According to SevenNet-l3i5 (machine-learned potential), WGeSi (space group Amm2) (-1% uniaxial strain along [010]) has a strain energy of 1.400 meV atom⁻¹ and a uniaxial stress (+ tensile, − compressive) of -3.135 GPa.